Within optB88-vdW//r2SCAN+rVV10, the reaction CoCp(CO)2 → Co(CO)2* + C5H5* (CoCp(CO)2 = dicarbonyl(cyclopentadienyl)cobalt) at a full inhibitor layer of aniline (bound by aniline → C6H6N* + ½ H2; 5.4 per nm²), less one molecule per cell, on bare Cu(111) slab (1.48 nm² supercell) (remark: not checked against measurements; a product has no bond to the surface, and might desorb; the inhibitors move aside, over an unknown barrier) is found to have an energy change of reaction from isolated reactants to adsorbed products of 1.69 eV.
Within optB88-vdW//r2SCAN+rVV10, the reaction O-H* + Hf(NMe2)4 → O-Hf(NMe2)3* + HNMe2 (Hf(NMe2)4 = tetrakis(dimethylamido)hafnium) at a full inhibitor layer of pinacolborane (bound by HBpin + H* → BC6H12O2* + H2; 3.3 per nm²), less one molecule per cell, on a-HfO2 slab with 6.7 surface OH per nm² (1.19 nm² supercell) (remark: not checked against measurements; a surface atom is drawn up, over an unknown barrier; one patch of a glass that a learned potential made) is found to have an energy change of reaction from isolated reactants to adsorbed products of 0.84 eV.
The reaction O-H* + NiCp2 → O-Ni(C5H5)* + CpH (NiCp2 = bis(cyclopentadienyl)nickel) on methylated amorphous SiO2 with 2.8 Si-CH3/nm² and 1.4 OH/nm² (model of SiOCH) (1.45 nm² supercell) was studied in rev-vdW-DF2//r2SCAN+rVV10 (remark: not checked against measurements; one patch of a glass that a learned potential made; the slab may have a lower form), where its E(separated products) − E(separated reactants) equals 0.40 eV and its energy of the separated products relative to the separated reactants, with surface annealing equals 0.29 eV.
Within HSE06-D3(BJ)//r2SCAN+rVV10, the reaction N-H* + Hf(NMe2)4 → N-Hf(NMe2)3* + HNMe2 (Hf(NMe2)4 = tetrakis(dimethylamido)hafnium) at a full inhibitor layer of 1,2-ethanedithiol (bound by ethanedithiol + NH2* → C2H5S2* + NH3; 3.4 per nm²) on amorphous Si3N4 with 4.3 NH2 and 4.3 NH per 100 Å² of surface (1.16 nm² supercell) (remark: not checked against measurements; its edge-sharing tetrahedra may be unusually reactive; one patch of a glass that a learned potential made; the reference layer relaxed to a lower form; the slab has a lower form) is found to have an energy change of reaction from isolated reactants to adsorbed products of 0.97 eV.
The reaction CoCp(CO)2 → Co(C5H5)(CO)* + CO (CoCp(CO)2 = dicarbonyl(cyclopentadienyl)cobalt) on TiN(111) surface with a full O monolayer at bulk-continuation N sites, one in three O present as O-H (0.93 nm² supercell) was studied in optB88-vdW//r2SCAN+rVV10 (remark: not checked against measurements; a structure isn't fully relaxed), where its energy change of reaction from isolated reactants to adsorbed products equals 0.68 eV and its desorption energy of the gaseous by-product equals 0.31 eV.
Within rev-vdW-DF2//r2SCAN+rVV10, the reaction Hf(NMe2)4 → C8H23HfN4* + H* (by C-H scission; Hf(NMe2)4 = tetrakis(dimethylamido)hafnium) at a full inhibitor layer of CF3C2H4SH (bound by CF3C2H4SH → C3H4SF3* + ½ H2; 5.7 per nm²), less one molecule per cell, on bare Ru(0001) slab (1.57 nm² supercell) (remark: not checked against measurements; a product has no bond to the surface, and might desorb; the reference layer relaxed to a lower form) is found to have an energy change of reaction from isolated reactants to adsorbed products of 0.34 eV.
The reaction Si-H* + Hf(NEtMe)4 → Si-Hf(NEtMe)3* + HNEtMe (Hf(NEtMe)4 = tetrakis(ethylmethylamido)hafnium) on Si(100)-(2×1) surface with one NH2 and one H per dimer and all NH2 groups aligned on one side of the row (1.18 nm² supercell) was studied in ωB97M-V//r2SCAN+rVV10 (remark: not checked against measurements), where its energy change of reaction from isolated reactants to adsorbed products equals -0.45 eV, its E(separated products) − E(separated reactants) equals 0.02 eV, its energy of the separated products relative to the separated reactants, with surface annealing equals -0.46 eV and its desorption energy of the gaseous by-product equals 0.48 eV.
Within r2SCAN+rVV10, the reaction C2H5S* + H2 → EtSH + H* at a full inhibitor layer of ethanethiol (bound by EtSH → C2H5S* + ½ H2; 6.1 per nm²) on bare W(110) slab (1.48 nm² supercell) (remark: this method missed its lab check on layers' densities and losses) is found to have an E(separated products) − E(separated reactants) of 1.51 eV.
The reaction Mo(PhEt)* + H2 → MoH(PhEt)* + H* (with that H on an atom that held the fragment) on amorphous WO3 with 4.1 OH per nm² (a model of tungsten's native oxide), carrying the product of Mo(PhEt)2 → Mo(PhEt)* + PhEt (1.46 nm² supercell) was studied in HSE06-D3(BJ)//r2SCAN+rVV10 (remark: not checked against measurements; one patch of a glass that a learned potential made; the path runs on past a lower product; the precursor's own reaction is doubtful), where its energy change of reaction from isolated reactants to adsorbed products equals 0.26 eV.
Within rev-vdW-DF2//r2SCAN+rVV10, the reaction O-[C3H9Si]* + MoO2Cl2 → O-MoOCl2(O[C3H9Si])* at a full inhibitor layer of (dimethylamino)trimethylsilane (bound by SiMe3(NMe2) + H* → SiC3H9* + C2H7N; 2.3 per nm²), less one molecule per cell, on hydroxylated rutile-type SnO2(110) with 4.7 μ1-OH and 4.7 μ2-OH per nm² (1.29 nm² supercell) (remark: not checked against measurements; sensitive to the slab's thickness) is found to have an energy change of reaction from isolated reactants to adsorbed products of -0.52 eV.
The reaction [C6H6N]* + Hf(NMe2)4 → NMe2* + [C6H6N]Hf(NMe2)3 (Hf(NMe2)4 = tetrakis(dimethylamido)hafnium) at a full inhibitor layer of aniline (bound by aniline + OH* → C6H6N* + H2O; 4.9 per nm²), less one molecule per cell, on hydroxylated wurtzite ZnO(0001) (5.6 bridging OH/nm²) (1.44 nm² supercell) was studied in rev-vdW-DF2//r2SCAN+rVV10 (remark: not checked against measurements; a surface atom is drawn up, over an unknown barrier; other bonds change too; the polar slab has an unscreened field), where its E(separated products) − E(separated reactants) equals 2.77 eV.
Within r2SCAN+rVV10, the reaction Ge-H* + Hf(NMe2)4 → Ge-Hf(NMe2)3* + HNMe2 (Hf(NMe2)4 = tetrakis(dimethylamido)hafnium) on Si-OH/Ge-H-terminated Si0.5Ge0.5(100), every dimer having OH on its Si and H on its Ge, on alternate sides of the row (1.22 nm² supercell) (remark: not checked against measurements; one random arrangement of the alloy) is found to have an energy change of reaction from isolated reactants to adsorbed products of -1.42 eV, an E(separated products) − E(separated reactants) of -0.46 eV, an energy of the separated products relative to the separated reactants, with surface annealing of -0.64 eV and a desorption energy of the gaseous by-product of 0.96 eV.
Within r2SCAN+rVV10, the reaction [C5H5N]* + Ru(tmm)(CO)3 → [C5H5N]Ru(tmm)(CO)2* + CO (Ru(tmm)(CO)3 = tricarbonyl(trimethylenemethane)ruthenium) at a full inhibitor layer of pyridine (bound by pyridine → pyridine*; 1.9 per nm²), less one molecule per cell, on amorphous-like RuO2 layer on Ru(0001) with 3.8 surface OH per nm² (modelling Ru's native oxide) (1.57 nm² supercell) (remark: not checked against measurements; a product has no bond to the surface, and might desorb; one patch of a glass that a learned potential made; other bonds change too) is found to have an energy change of reaction from isolated reactants to adsorbed products of 0.16 eV and an E(separated products) − E(separated reactants) of 1.30 eV.
The reaction Hf(NMe2)4 → C8H23HfN4* + H* (by C-H scission, on the surface's metal atoms; Hf(NMe2)4 = tetrakis(dimethylamido)hafnium) at a full inhibitor layer of (dimethylamino)trimethylsilane (bound by SiMe3(NMe2) → SiC3H9* + C2H6N*; 1.1 per nm²) on Mo(110) with a (2×1) overlayer of 0.5 ML O in threefold hollow sites (1.82 nm² supercell) was studied in rev-vdW-DF2//r2SCAN+rVV10 (remark: not checked against measurements; no path to this product was searched; the inhibitors move aside, over an unknown barrier), where its energy change of reaction from isolated reactants to adsorbed products equals -1.38 eV.
The reaction Ru(acac)2(CO)2 → Ru(acac)(CO)2* + acac* (Ru(acac)2(CO)2 = bis(acetylacetonato)dicarbonylruthenium) on bare Co(0001) slab (1.47 nm² supercell) was studied in r2SCAN+rVV10 (remark: not checked against measurements), where its ΔE_rxn (separated reactants → adsorbed products, surface annealed) equals -3.08 eV.
The reaction Ru(CO)3(C4H5)* + H2 → Ru(CO)2(C4H5)(H2)* + CO on wurtzite CoO(0001) with 5.7 bridging OH per nm² (a model of cobalt's native oxide), carrying the product of Ru(tmm)(CO)3 → C7H5O3Ru* + H* (by C-H scission, and then H2O leaves to the gas, taking the surface's OH with it) (1.40 nm² supercell) was studied in HSE06-D3(BJ)//r2SCAN+rVV10 (remark: not checked against measurements; the precursor's own reaction is doubtful), where its energy change of reaction from isolated reactants to adsorbed products equals 2.07 eV, its E(separated products) − E(separated reactants) equals 2.06 eV and its desorption energy of the gaseous by-product equals -0.01 eV.
The reaction F* + Hf(NEtMe)4 → NEtMe* + HfF(NEtMe)3 (Hf(NEtMe)4 = tetrakis(ethylmethylamido)hafnium) on a-Al2O3 with 7.2 F/nm² (2.22 nm² supercell) was studied in HSE06-D3(BJ)//r2SCAN+rVV10 (remark: not checked against measurements; one patch of a glass that a learned potential made; the slab has a lower form), where its energy change of reaction from isolated reactants to adsorbed products equals -1.50 eV, its E(separated products) − E(separated reactants) equals -0.32 eV and its desorption energy of the gaseous by-product equals 1.18 eV.
The reaction C5H14NSi* → CH2* + C4H12NSi* at a full inhibitor layer of (dimethylamino)trimethylsilane (bound by SiMe3(NMe2) → SiC5H14N* + ½ H2; 1.8 per nm²) on bare Pt(111) slab (1.67 nm² supercell) was studied in r2SCAN+rVV10 (remark: this method missed its lab check on layers' densities and losses; the products may lie far above their lowest places), where its reaction energy before product desorption equals -0.04 eV.
The reaction [C4H9S]* + Ru(EtCp)2 → EtCp* + [C4H9S]Ru(EtCp) (Ru(EtCp)2 = bis(ethylcyclopentadienyl)ruthenium) at a full inhibitor layer of butanethiol (bound by BuSH → C4H9S* + H*; 2.5 per nm²), less one molecule per cell, on bare TiC(100) (1.21 nm² cell) was studied in r2SCAN+rVV10 (remark: not checked against measurements), where its E(separated products) − E(separated reactants) equals 2.18 eV.
Within HSE06-D3(BJ)//r2SCAN+rVV10, the reaction O-H* + Mo(MeCp)(CO)2(NO) → O-Mo(CO)2(NO)* + MeCpH (Mo(MeCp)(CO)2(NO) = dicarbonyl(methylcyclopentadienyl)(nitrosyl)molybdenum) on amorphous MoO3 with an OH density of 4.1 nm⁻², as a model of native Mo oxide (1.46 nm² supercell) (remark: not checked against measurements; a structure isn't fully relaxed; one patch of a glass that a learned potential made) is found to have an E(separated products) − E(separated reactants) of 0.00 eV and a desorption energy of the gaseous by-product of 0.98 eV.
Within HSE06-D3(BJ)//r2SCAN+rVV10, the reaction Si-H* + MoCl5 → Si-Cl* + MoHCl4 on 4H-SiC(0001), with one H on each top Si atom (0.98 nm² cell) (remark: not checked against measurements; on the hexagonally stacked one of this polytype's two terraces) is found to have an energy change of reaction from isolated reactants to adsorbed products of -1.08 eV, an E(separated products) − E(separated reactants) of -0.52 eV and a desorption energy of the gaseous by-product of 0.56 eV.
The reaction MoOCl4 → MoOCl3* + Cl* on bare NiAl(110) (0.92 nm² cell) was studied in optB88-vdW//r2SCAN+rVV10 (remark: not checked against measurements), where its energy change of reaction from isolated reactants to adsorbed products equals -3.11 eV.